With PBEsol, we obtain for Fe3Ni2 (C2/m) (-2.4% biaxial strain in the (100) plane) a longest distance from Ni to its first shell of neighbours of 2.995 Å.
Calculations on AgCu4NiSn2 (Amm2) ((100) biaxial strain, ε = -0.5%) with PBEsol yield a longest distance from Ni to its first shell of neighbours of 2.842 Å and a strain normal to the (100) plane of 0.514 %.
Calculations on GeNiTi (Pnma) (P = 3 GPa) with PBEsol yield a longest distance from Ni to its first shell of neighbours of 2.938 Å and a change in volume of -1.586 %.
With PBE, we obtain for Fe4MnNi3Pt2 (Pm) (uniaxially strained by +1% along [010]) a longest distance from Ni to its first shell of neighbours of 2.696 Å and a mean transverse strain of -0.270 %.
With PBEsol, we obtain for Ge3Ni3PtSi (Pm) ((001) biaxial strain, ε = -0.8%) a longest distance from Ni to its first shell of neighbours of 2.893 Å and a strain normal to the (001) plane of 0.915 %.
With PBE, we obtain for GeNiPt3Si3 (Pm) ((010) biaxial strain, ε = -1.2%) a longest distance from Ni to its first shell of neighbours of 2.965 Å and a strain normal to the (010) plane of 1.341 %.